Calculated properties

pyrite-type Se2Zn (Pa-3), element: Zn by r2SCAN, harmonic → one-dimensional root-mean-square displacement of zinc at 298 K from r2SCAN 0.133 Å
AlB6O18Sr6Y (R-3) by DFT-HSE06 → computed band-gap energy 6.82 eV
As5O14Y (Pnma) by DFT-r2SCAN → phonon mean free path at 50% cumulative lattice thermal conductivity at 300 K (BTE, r2SCAN) 8.0 nm, isotope-pure κ_ph at T = 300 K, averaged over directions (BTE, r2SCAN) 1.27 W/m·K, four-phonon scattering fraction for heat-carrying modes at 300 K from the Boltzmann transport equation with r2SCAN 24.5 %
DyPdZn (P-62m) by DFT-r2SCAN (remark: 4f moments left out) → net magnetic moment μ 0.00 μ_B/atom
ZrBi2 (I4/mmm) by G0W0 from r2SCAN → G0W0 electron lifetime at 2 eV 7.1 fs, G0W0 electron inelastic scattering length at 2 eV 4.2 nm, G0W0 electron inelastic scattering length at 5 eV 1.1 nm, G0W0 hole lifetime at 2 eV 8.9 fs, inelastic mean free path (IMFP) of 2 eV holes from G₀W₀ 4.9 nm
hexagonal GdInO3 by r2SCAN, with HSE06's ε∞ → max. k_t² 0.0 %, largest g_33 over all crystal orientations 2.3 mV m/N, (e31,f²/ε)_max 0.0 GPa, highest piezoelectric coupling k² for thickness-shear vibration 0.0 %
Au4Ca11In9 (Cmmm) by DFT-r2SCAN → E_f -0.68 eV atom⁻¹
Ag2O3Si (P212121) by DFT-r2SCAN → lattice thermal conductivity along the a axis at 300 K from the Boltzmann transport equation with r2SCAN 1.98 W/m·K, r2SCAN lattice thermal conductivity κ_L in the b direction at 300 K from the phonon Boltzmann equation 1.08 W/m·K, r2SCAN BTE lattice thermal conductivity along c at 300 K 1.39 W/m·K, phonon mean free path at 50% cumulative lattice thermal conductivity at 300 K (BTE, r2SCAN) 6.3 nm, isotope-pure κ_ph at T = 300 K, averaged over directions (BTE, r2SCAN) 1.50 W/m·K, four-phonon scattering fraction for heat-carrying modes at 300 K from the Boltzmann transport equation with r2SCAN 12.9 %